Simulation summary

[rev-vdW-DF2//r2SCAN+rVV10] Si(100)-(2×1), with one Cl on each dimer atom, etch step (*Si)2(*SiCl)SiCl + Br(g) → Si-Br-Si, with the radical bridging the two atoms whose bond has parted (Br• breaking the Si-Si dimer bond), 1.18 nm² cell (remark: not checked against measurements; without the halogen atom's spin-orbit coupling): adsorption energy E_ads prior to reaction, with negative values for exothermic adsorption = -0.30 eV
[ωB97M-V//r2SCAN+rVV10] α-cristobalite SiO2(101) with 4.9 single Si-OH groups per nm², reaction O-Ta(NMe2)4* + O3 → O-Ta(NMe2)3(NMeCH2-OOOH)* (oxidant's insertion; following O-H* + Ta(NMe2)5 → O-Ta(NMe2)4* + HNMe2; the grafted Ta is bonded to one O of the surface), lateral cell area of 1.63 nm² (remark: not checked against measurements; an electron probably moves on adsorption; the surface has already gained unpaired spins): E_ads of the unreacted molecule (negative = bound) = -1.40 eV